Crystal & Space group & System & lab value & Theory & Calculated E$_{gap}$ [eV] \\
\hline
SrGa$_{3}$Si & #107 & - & - & HISS & 0.00 \\
CsRbK$_{2}$CuAs$_{2}$ & #160 & - & - & hybrid DFT (HSE06) & 0.00 \\
15R-ZnS & R3m & +1.6% biaxial strain in the (0001) plane & unstrained ZnS (sphalerite, F-43m): band gap = 3.54 eV (298 K) & AM05+U & 2.56 \\
ordered Zn$_{0.5}$Cd$_{0.5}$GeP$_{1.5}$As$_{0.5}$ & #1 & using the ZnCdSi$_{2}$P$_{3}$As cell parameters & - & HISS & 2.03 \\
TiNb$_{2}$B$_{4}$ & #71 & - & - & HSEsol & 0.00 \\
beryllium monosulfide & #129 & using the BeSe cell parameters & unstrained BeS (F-43m): band gap = 5.5 eV & DFT (LDA) & 4.32 \\
CsSnF$_{2}$Br & #8 & uniaxial strain ε = -1.5% along [010] & - & PBEsol+D3(BJ) & 3.06 \\
Mg$_{6}$SSe$_{2}$Te$_{3}$ & #6 & - & - & PBE0 & 3.45 \\
Zn$_{2}$TiGeO$_{6}$ & #146 & - & - & optB88-vdW & 2.52 \\
TaIr$_{2}$Cu & #139 & -0.8% isotropic strain within the (001) plane & - & DFT (r2SCAN) & 0.00 \\
RaSrBr$_{4}$ & #166 & - & - & hybrid DFT (HSE06) & 5.23 \\
ZrPdNiSn & #216 & - & - & r2SCAN+rVV10 & 0.00 \\